Calculated properties

AlGaIn6N6P2 in Cm, No. 8
functional: SG4
remark: doubtful: it includes the strain energy of another functional's geometry
formation energy: -0.1 eV/atom